DFT results

At the transition-state theory on ωB97M(2)//PBE0-D3(BJ) level, the gas-phase reaction HfMe4 + NH3 → HfMe3(NH2) + CH4 (remark: not checked against measurements; the barrier from the reactants' complex may be much higher) shows a log10 of the rate per molecule in s⁻¹ at a co-reactant partial pressure of 100 Pa and 200 °C of -1.0, a log10 of the rate per molecule in s⁻¹ at a co-reactant partial pressure of 100 Pa and 300 °C of -0.2 and a log10 of the rate per molecule in s⁻¹ at a co-reactant partial pressure of 100 Pa and 400 °C of 0.3.

According to transition-state theory on CCSD(T)//PBE0-D3(BJ), the gas-phase reaction SiH3(NEt2) + HF → SiH3F + HNEt2 (remark: not checked against measurements; the barrier from the reactants' complex may be much higher) has a log10 of the rate per molecule in s⁻¹ at a co-reactant partial pressure of 100 Pa and 200 °C of 0.3, a log10 of the rate per molecule in s⁻¹ at a co-reactant partial pressure of 100 Pa and 300 °C of 0.6 and a log10 of the rate per molecule in s⁻¹ at a co-reactant partial pressure of 100 Pa and 400 °C of 0.8.

At the transition-state theory on r2SCAN-D4//PBE0-D3(BJ) level, the gas-phase reaction Si(NEt2)4 + NH3 → Si(NH2)(NEt2)3 + HNEt2 (remark: not checked against measurements; the barrier from the reactants' complex may be much higher) shows a log10 of the rate per molecule in s⁻¹ at a co-reactant partial pressure of 100 Pa and 200 °C of -17.5, a log10 of the rate per molecule in s⁻¹ at a co-reactant partial pressure of 100 Pa and 300 °C of -14.1 and a log10 of the rate per molecule in s⁻¹ at a co-reactant partial pressure of 100 Pa and 400 °C of -11.7.

At the transition-state theory on ωB97M-V//PBE0-D3(BJ) level, the gas-phase reaction TiCl4 + H2S → TiCl3(SH) + HCl (remark: not checked against measurements; the barrier from the reactants' complex may be much higher) shows a log10 of the rate per molecule in s⁻¹ at a co-reactant partial pressure of 100 Pa and 200 °C of -7.2, a log10 of the rate per molecule in s⁻¹ at a co-reactant partial pressure of 100 Pa and 300 °C of -5.3 and a log10 of the rate per molecule in s⁻¹ at a co-reactant partial pressure of 100 Pa and 400 °C of -4.0.